According to r2SCAN, TiMg2Sc2 (I4/mmm, tetragonal) has a free-carrier plasma frequency of 2.61 eV, an rms band velocity at the Fermi level of 3.50 ×10⁵ m/s, a bulk resistivity × electron mean free path of 29.4 ×10⁻¹⁶ Ω m², a plasma frequency along the direction where it is lowest of 1.90 eV, a maximum plasma energy ħω_p of 2.89 eV and a ρ0λ along the best axis of 25.7 ×10⁻¹⁶ Ω m².

At the r2SCAN level, Be2Ba3O5 (P21/c, monoclinic) shows a closest Be–O contact distance of 1.54 angstrom and a closest Ba–O contact distance of 2.66 angstrom.